iPrOH adsorbed on amorphous SiO2 with 2.1 OSiMe3 and 2.1 OH per nm², associative (non-dissociative) adsorption at 0.69 nm⁻²
functional: r²SCAN+rVV10
remark: distant slab atoms move, so it may depend on the cell's size; one small patch, and a learned potential made the glass; the surface is metastable, as it has a lower form
net Bader charge on the adsorbate: 0.03 e
vacuum level shift on adsorption: -0.31 eV

CH2CH(ads) → CH2C(ads) + H(ads) on the Ru(10-15) surface
functional: r²SCAN+rVV10//rev-vdW-DF2
remark: the same calculation in rev-vdW-DF2 missed its lab check
activation barrier from the adsorbed reactant: 0.34 eV

[Ga(H2O)6]^3+ + CO3^2- = [Ga(HCO3)(OH)(H2O)4]^+ + H2O (aqueous), ligand, in any protonation state: carbonate
functional: ωB97M-V/SMD//B3LYP-D4 with no outer waters
remark: this method missed its lab check; the method's mean absolute error on like measurements is 8.1 log units
log10 of the binding constant at 25 °C: 30.6
standard Gibbs energy of reaction at 25 °C: -174.5 kJ/mol

a-InGaZnO (In:Ga:Zn = 1:2:1), Zn atom (bonded to 4 O; 3.37 Å from the defect) at an O vacancy holding one H (charge +1; as H on metal; the missing O was bonded to 3 Ga; nearest metals Ga at 1.7 Å, Ga at 2.7 Å, Zn at 3.2 Å, Ga at 3.3 Å and Zn at 3.5 Å)
functional: r2SCAN
remark: not checked against measurements; a learned potential made the glass; without the cell's charged background, about 0.2 eV higher per unit of positive charge; with the core hole its sign may differ
initial-state Zn 1s binding-energy shift (relative to its element's mean in the defect-free film): 0.54 eV
initial-state Zn 1s binding-energy shift (relative to the same atom without the defect): 0.38 eV

CH3CH2I(ads) → CH2CH2I(ads) + H(ads) on the W(110) surface
functional: rev-vdW-DF2
remark: further bonds break past the saddle
C-H distance in the transition state (breaking bond): 1.21 Å
magnitude of the transition state's imaginary frequency (rigid slab): 70 cm-1
net Bader charge on the adsorbate in the transition state: -0.33 e
zero-point correction to the forward barrier: -0.10 eV

monoclinic HfO2 [P2_1/c, monoclinic], substitutional Re impurity at the Hf site (Re_Hf), total spin moment of 2 μB in the +1 charge state and 3 μB in the 0 charge state
functional: DD-r²SCAN
remark: a lower electronic state was found; the host also self-traps holes; from an extrapolated curve; such barriers missed their lab check, and real ones can be far lower
classical capture barrier from the configuration-coordinate curves (hole capture at charge 0): 0.79 eV

gaseous TiCl4(AsH3), name: (arsine)tetrachlorotitanium
functional: ωB97M-V//ωB97X-D3(BJ)
change in the cation's energy on relaxing from the neutral's geometry: -0.79 eV
change in the anion's energy on relaxing from the neutral's geometry: -0.51 eV

reaction TiCl4(gas) + 4/3 Si3H8(gas) ⟶ TiSi2(solid) + 2 SiCl2(gas) + 16/3 H2(gas)
functional: rev-vdW-DF2
remark: this method missed its lab check, putting depositions too far uphill
electronic reaction energy: 2.11 eV
reaction free energy with each gas at 1 bar (200 °C): -0.83 eV
reaction free energy with each gas at 1 bar (300 °C): -1.38 eV
reaction free energy with each gas at 1 bar (400 °C): -1.93 eV

a-InGaZnO (In:Ga:Zn = 3:1:2), In atom (bonded to 5 O; 2.72 Å from the defect) at interstitial H (charge +1; as a hydroxyl; nearest metals In at 2.6 Å, In at 2.6 Å, In at 2.7 Å, Ga at 2.8 Å and Ga at 2.9 Å)
functional: LAK on r²SCAN geometries
remark: such values missed their lab check, which had only other elements; a learned potential made the glass
quadrupole coupling C_Q of ¹¹⁵In: 211 MHz

polar Pca2₁ ZrO2 containing Ca on 9.38% of cation sites together with compensating O-site vacancies on 4.69% of O sites, stress-free, Zr29Ca3O61 SQS supercell, one configuration
functional: r²SCAN+rVV10
remark: the polar phase is strongly distorted
mean Born effective charge of Ca: 2.54 e
mean Born effective charge of Zr: 5.28 e
mean Born effective charge of O: -2.63 e

cubic Rh [Fm-3m, cubic], [011] step on the (100) surface, no reconstruction, monolayer-high, from the (7 -1 1) vicinal surface with 9.3 Å wide terraces
functional: LDA on rescaled PBEsol geometries
remark: such dipoles came out smaller than the few measured ones
step dipole moment per period (positive if it lowers the work function): 0.100 D

α-SnO [P4/nmm, tetragonal], interstitial Ti atom (Ti_i)
functional: r²SCAN+rVV10
distance from the Ti atom to its nearest neighbour, O (charge +2): 1.92 Å
distance from the Ti atom to its nearest neighbour, O (charge +1): 1.93 Å

the aqueous reaction HF + Si(OH)3(OSi(OH)2(OSi(OH)3)) → Si(OH)4 + Si(OH)3(OSiF(OH)2), undissociated molecules at 1 mol/L in pure water, no explicit solvent
functional: PBE0-D3(BJ)/SMD//B3LYP-D4
remark: checked against only a few measurements; the continuum hydrates HF too weakly
Gibbs energy of reaction at 25 °C: -25.5 kJ/mol

Mo(cyclo[C(CH2)CHCHCHCHCH]) adsorbed on Mo(110)
functional: optB88-vdW//rev-vdW-DF2
remark: the same calculation in rev-vdW-DF2 missed its lab check
formation energy (against Mo(s), CH4(g) and H2(g)): 5.54 eV

a-InGaZnO (In:Ga:Zn = 2:3:1), O atom (bonded to 2 In and 1 Ga; 3.80 Å from the defect) at an O vacancy holding one H (charge +1; as H on metal; the missing O was bonded to 2 In, 1 Ga and 1 Zn; nearest metals Ga at 1.8 Å, In at 2.1 Å, Zn at 2.5 Å, In at 2.5 Å and In at 3.6 Å)
functional: r2SCAN
remark: such values missed their lab check; a learned potential made the glass
quadrupole coupling C_Q of ¹⁷O: 5.20 MHz
field-gradient asymmetry η: 0.28

gaseous C2F2, name: difluoroacetylene
functional: PBE0-D3(BJ)//ωB97X-D3(BJ)
vertical ionization energy: 11.17 eV
adiabatic ionization energy: 10.81 eV

diamond cubic Si [Fd-3m], Al on Si's site next to interstitial C, charge 0, C2v symmetry, atom: the defect's C, with 2 Si and 1 Al as neighbours
functional: r2SCAN
single-atom (Einstein) wavenumber (stiffest axis, with all other atoms held): 872 cm-1
single-atom (Einstein) wavenumber (middle axis, with all other atoms held): 657 cm-1
single-atom (Einstein) wavenumber (softest axis, with all other atoms held): 268 cm-1

gas-phase dissociative electron attachment e⁻ + InH2(OMe) → InH2 + OCH3⁻
functional: CCSD(T)//ωB97X-D3(BJ)
remark: not checked against measurements
thermochemical threshold energy at 0 K: 1.88 eV

Mo(CO)6 adsorbate on the Si termination of hexagonal MoSi2(10-11)
functional: detailed balance with unit sticking on r²SCAN+rVV10//rev-vdW-DF2
remark: the same calculation in rev-vdW-DF2 missed its lab check on binding energies
log10 of the desorption rate constant in s⁻¹ (200 °C): 12.2
log10 of the desorption rate constant in s⁻¹ (300 °C): 12.8
log10 of the desorption rate constant in s⁻¹ (400 °C): 13.2

TiAs [P63/mmc], r2SCAN structure
functional: r²SCAN + Boltzmann transport with a constant mean free path
remark: not checked against measurements
transverse orbital magnetoresistance Δρ/ρ (averaged over three axes, with field times mean free path at 100 T nm): 2.7 %
transverse orbital magnetoresistance Δρ/ρ (averaged over three axes, with field times mean free path at 1000 T nm): 62 %
longitudinal orbital magnetoresistance Δρ/ρ (averaged over three axes, with field times mean free path at 100 T nm): 1.5 %
longitudinal orbital magnetoresistance Δρ/ρ (averaged over three axes, with field times mean free path at 1000 T nm): 21 %

bilayer of α-In2Se3-type In2S3 (fourfold side down) in AbBcA CbBaC stacking, stacking sequence read from the bottom up, capital letters denote anions
functional: HSE06 on r²SCAN+rVV10 geometries
remark: not checked against measurements; a layer's own planes slip at some shifts, so it may keep its form only by symmetry
valence band maximum relative to the vacuum above (at 0.25 of the way from Γ to M): -7.746 eV
share of the valence band maximum on layer 1 from the bottom: 0.00 %
share of the valence band maximum on layer 2 from the bottom: 100 %
conduction band minimum relative to the vacuum above (at Γ): -7.311 eV
share of the conduction band minimum on layer 1 from the bottom: 97 %
share of the conduction band minimum on layer 2 from the bottom: 3 %

short-circuited TiC(111)/Al0.67Sc0.33N(0001)/TiC(111) capacitor with a wurtzite film and C-terminated electrodes, 8 cation planes thick, ordered alloy with zigzag chains of the rarer cation, rock-salt TiC strained to fit the film, single domain, at the interface that the polarization points toward
functional: r²SCAN+rVV10
remark: not checked against measurements; the electrode is strained by up to 7.1%; an electrode reconstructed; an interface reacted
areal density of contacts from the film's Al to the electrode's C: 7.2 per nm²
shortest length of contacts from the film's Al to the electrode's C: 2.08 Å
mean length of contacts from the film's Al to the electrode's C: 2.09 Å
areal density of contacts from the film's Sc to the electrode's C: 7.2 per nm²
shortest length of contacts from the film's Sc to the electrode's C: 2.38 Å
mean length of contacts from the film's Sc to the electrode's C: 2.48 Å

adsorbate-free W(110) against non-crystalline Si3N4 with 4.3 NH2 and 4.3 NH per square nanometre, initial uptake of tetrakis(dimethylamido)hafnium after the inhibitor (dimethylamino)trimethylsilane (100 Pa; a full layer wherever it stays), at 10 Pa precursor
functional: transition-state theory on rev-vdW-DF2//r²SCAN+rVV10 (no better than guessing on published processes)
remark: this method missed its lab check on sticking probabilities; first steps on ideal surfaces, not a film's selectivity; one patch of a glass that a learned potential made; the slab has a lower form; this approach missed its lab check on selectivity; uptake on W(110) may be too high
log10 of the uptake rate on W(110) over that on Si3N4 (150 °C): -11.0
log10 of the uptake rate on W(110) over that on Si3N4 (250 °C): -8.9
log10 of the uptake rate on W(110) over that on Si3N4 (350 °C): -7.5

amorphous InGaZnO4 of low density (5.24 g/cm³), O atom (neighbours Ga at 1.80 Å (which has 4 O), Zn at 1.91 Å (2 O), In at 2.12 Å (5 O); 3.22 Å from the defect) at an O vacancy (charge 0; the missing O was bonded to 2 In, 1 Ga and 1 Zn; nearest metals Ga at 1.6 Å, Zn at 1.7 Å, In at 2.5 Å, In at 3.2 Å and Ga at 3.8 Å)
functional: HSE06 on r²SCAN geometries
remark: such values missed their lab check; a learned potential made the glass; the sign means little, as η is near 1
quadrupole coupling C_Q of ¹⁷O: 2.95 MHz
field-gradient asymmetry η: 0.91

a-InGaZnO (In:Ga:Zn = 1:3:2), O atom (bonded to 1 In and 3 Ga; 3.33 Å from the defect) at interstitial H (charge -1; as a hydroxyl; nearest metals Zn at 2.4 Å, Zn at 2.5 Å, Ga at 2.5 Å, Zn at 2.8 Å and In at 3.1 Å)
functional: HSE06 on r²SCAN geometries
remark: such values missed their lab check; a learned potential made the glass; metals trap two of the electrons, and in HSE06 such forms are almost never as stable as charge +1; includes a lasting rearrangement of the glass; the sign means little, as η is near 1
quadrupole coupling C_Q of ¹⁷O: 2.84 MHz

O dangling bond (backed by one Si) near the interface of SiO2 on Si(001), 3.8 Å into the amorphous SiO2 from interface 1, total charge 0, reaction: O-H → bare O + H on a nearby anion
functional: RPBE
remark: one path at one site in one model; not checked against measurements
reaction energy (final less initial state): 2.10 eV

bare NiAl(110), etch step SF6(g) → 2 F (each on 1 Al) + SF4 (on 1 Ni), where the SF4 is held only through its F, with no bond from its S to the surface (SF6 breaking its S-F bond), 0.92 nm² cell
functional: r²SCAN+rVV10
remark: a structure isn't fully relaxed
zero-point correction to the activation barrier (from the adsorbed state): -0.10 eV
zero-point correction to the transition-state energy (relative to the separated reactants): -0.10 eV

theta-Al2O3, missing Al atom (v_Al), charge +2, spin 3/2, on the Al site with 4 O at a mean 1.77 Å, about C1 symmetry, nucleus: O with 3 Al at 1.79 to 1.93 Å, 4.73 Å from the atom with the most spin
functional: DD-PBE0 on HSE06 geometries
remark: a lower, rearranged state exists; the state is in doubt; the ground state is unsure
isotropic ¹⁷O hyperfine coupling a: -16.9 MHz
axial ¹⁷O hyperfine coupling b (A∥ = a + 2b): -25.4 MHz
quadrupole coupling eQVzz/h of ¹⁷O: -6.55 MHz
net spin on the atom (in its Voronoi cell): 0.458 electrons

rutile TiO2, (101) film clamped to the lattice of IrO2, space group P21/c, the ideal rutile cell's axes
functional: PBEsol
remark: the same calculation in PBEsol on the r2SCAN+rVV10 structure missed its lab check
optical permittivity along a: 7.56
optical permittivity along b: 7.29
optical permittivity along c: 8.80

tetragonal P42/nmc Hf0.5Zr0.5O2 with Zn substituting 6.25% of the cation sites and charge-compensating vacancies on 3.12% of the O sites, stress-free, Hf15Zr15Zn2O62 SQS supercell, one configuration
functional: r²SCAN+rVV10
remark: not checked against measurements
Hill bulk modulus: 197 GPa
Hill shear modulus: 68 GPa

oxygen-deficient Hf0.25Zr0.75O2 in the antipolar Pbca phase, with 4.69% of oxygen sites empty and no charge compensation, stress-free, Zr24Hf8O61 SQS supercell, one configuration
functional: HSE06 on r²SCAN+rVV10 geometries
remark: not checked against measurements
calculated band gap (counting any defect levels): 2.14 eV

zircon-type HfSiO4, substitutional As impurity at the Si site (As_Si), best-case growth conditions for incorporation, μ_As = -0.76 eV and μ_Si = -6.1 eV with the elemental standard states as zero
functional: r²SCAN with HSE06 band edges
remark: not checked against measurements
formation energy with Fermi level at valence band top (charge +1): -2.76 eV
formation energy with Fermi level at valence band top (charge 0): 1.79 eV
formation energy with Fermi level at valence band top (charge -1): 5.86 eV
formation energy with Fermi level in mid gap: 0.86 eV